| Formula | Space group | Case | Functional | Remark | Mean electron mass [electron masses] | measured |
|---|---|---|---|---|---|---|
| cubic Cu$_2$O | Pn-3m | -1.5% biaxial strain in the (001) plane, other dimensions held | LDA (VWN) | - | 0.96 | unstrained Cu2O (Pn-3m): electron mass = 0.98 m_e |
| cubic Li$_3$Sb | - | +3.6% shear strain between [001] and [110] | r2SCAN | doubtful: differences from other cells or methods may come from unequal k-meshes, smearings or other settings | 0.36 | - |